Calculated properties

| compound | space group | system | method | remark | defect formation enthalpy ΔHf [eV] |
|---|---|---|---|---|---|
| PtPd9Zn2 | P4/mmm | neutral platinum monovacancy, 48-atom cell, from the pure elements | r2SCAN meta-GGA | - | 1.2 |
| SiSn | P3m1 | neutral Si vacancy (site 1 of 4), 32-atom cell, Sn-rich | N12 | doubtful: it includes the strain energy of another functional's geometry | 1.7 |
| Sr4SnP | P4/mmm | neutral phosphorus monovacancy, 24-atom cell, from the pure elements | PET-MAD-S 1.6 (machine-learned potential) | - | 3.8 |
| TaWRu6 | P4/mmm | neutral Ta-on-W antisite, 32-atom cell, from the pure elements | MACE-MPA-0 (machine-learned potential) | - | -0.6 |
| MgNi2In | P4/mmm | neutral Ni vacancy, 32-atom cell, from the pure elements | HSE06 hybrid DFT | doubtful: it includes the strain energy of another functional's geometry | 0.3 |
| SrAl2P2 | P63/mmc | neutral Al interstitial, 40-atom cell, from the pure elements | GGA-PBEsol | doubtful | 1.5 |
| In5GaAs4Sb2 | Pmm2 | neutral indium monovacancy (site 1 of 5), 24-atom cell, from the pure elements | r²SCAN+D3(BJ)-ATM | - | 3.9 |
| β-KP2BiSe6 | - | neutral selenium on the bismuth site, 40-atom cell, from the pure elements | GGA-PBEsol | doubtful | 2.3 |
| Ca2ScPt7P3 | I-4m2 | neutral Pt-on-P antisite (4-fold site), 26-atom cell, from the pure elements | OFR2 | doubtful: it includes the strain energy of another functional's geometry | 2.9 |
| Mg5Rh4Ga2 | P-1 | neutral rhodium monovacancy (11-fold site), 33-atom cell, from the pure elements | PET-OMAD-S (machine-learned potential) | - | 1.7 |
| Hf3TiNbN5 | R3m | neutral hafnium on the niobium site, 40-atom cell, from the pure elements | GGA-PBEsol | doubtful | -1.5 |
| Ga3AlN2P2 | P1 | neutral Al-on-P antisite (site 3 of 4), 32-atom cell, from the pure elements | r²SCAN+SOC | doubtful | 3.0 |
| In4AsSb3 | I-42m | neutral Sb-on-As antisite, 32-atom cell, from the pure elements | PET-OMat-S+D3(BJ) (machine-learned potential) | - | 0.3 |
| Ti4WAl2C3 | R3m | neutral aluminum monovacancy (next to 6 Al and 6 Ti), 40-atom cell, from the pure elements | HSE06 hybrid DFT | doubtful: it includes the strain energy of another functional's geometry | 3.4 |
| CoAu2CuSn4 | P3m1 | neutral Sn vacancy (next to 3 Au and 3 Cu), 32-atom cell, from the pure elements | DFT-LDA | doubtful: it includes the strain energy of another functional's geometry | 2.2 |
| YAgZrS4 | Imma | neutral Y vacancy, 28-atom cell, from the pure elements | GGA-PBEsol | - | 8.4 |